First-principles data

According to SevenNet-l3i5 (machine-learned potential), Cr2Ag2SbS6 in C2/m, monoclinic has a bulk modulus of 46 GPa.
According to PBEsol, Zn2ZrTiSn2O10 in Cm, monoclinic has a bulk modulus of 155 GPa.
At the PBEsol level, Zr6Ru2LiZn3 in I4mm, tetragonal shows a bulk modulus of 125 GPa.
At the PET-OMAD-S (machine-learned potential) level, CdHg5Te6 in P31m, trigonal shows a bulk modulus of 38 GPa.